DFT results

[PET-MAD-S 1.6 (machine-learned potential)] C3HfNbTa (space group No. 44): incompressibility = 257 GPa
[GGA-PBEsol] Fe3Mn (space group No. 187): E_form = 0.0 eV/atom
[rev-vdW-DF2] ordered GeS0.25Se0.25Te0.5 (space group No. 6), 2D form, 1 layer: mean nearest-neighbor separation = 2.599 Å, thickness between the outermost atoms = 8.707 Å, cell parameter a = 4.037 Å, length of lattice vector b = 4.305 Å
[GGA-PBEsol] ordered PtGe0.5Si0.5, (010) slab, about 12 Å thick (on the ordered crystal's own axes): average DOS within approximately ±0.2 eV of the Fermi level = 0.442 states/eV per atom
[GGA-PBE] Hf4S4Te3Se, sheet: enthalpy of mixing from the two-dimensional end members HfSSe and HfSTe of the same structure type = 0.074 meV/atom
[r²SCAN+rVV10] Bi3Ge2SbTe8 (space group No. 6): calculated direct band gap = 0.609 eV
[r²SCAN] Pb6SeTe5 (space group No. 164): cell parameter a = 4.579 Å, cell parameter along the c axis = 22.44 Å, density = 7.986 g/cm^3, mean nearest-neighbor separation = 3.227 Å, shortest interatomic distance = 3.130 Å
[DFT-LDA] SnBiSbTe4 (space group R3m): volume = 32 A^3/atom
[GGA-PBEsol] CdMg2O3 (space group No. 164), nitrogen substitutional on oxygen (N_{O}) (next to 3 Cd and 3 Mg), 1 in 12: substitutional energy = 5.1 eV
[GGA-PBE] IrRh2 (space group No. 164), (11-20) surface, 5.4 Å film: mean nearest-neighbor separation = 2.570 Å, height difference between the highest and lowest nuclei in the film = 3.855 Å, shortest interatomic distance = 2.528 Å
[r²SCAN] AlBNP (space group P3m1), (11-20) surface, 7.9 Å film: calculated direct band gap = 2.075 eV
[GGA-PBE] Pd (space group No. 225): direction-averaged Drude plasma frequency = 7.013 eV, mean ρ_0 × λ over crystal directions = 4.339 10⁻¹⁶ Ω m² [lab value: plasma energy = 5.5 eV]